Crystal, Space group, Functional, Plasma frequency [eV], Rms Fermi velocity [×10⁵ m/s], Resistivity times mean free path [×10⁻¹⁶ Ω m²], Lowest plasma frequency [eV], Highest plasma frequency [eV], Resistivity times mean free path along best axis [×10⁻¹⁶ Ω m²]
V3Mo2Cr, Cmmm, r2SCAN, 4.59, 3.70, 9.76, 3.82, 5.05, 8.17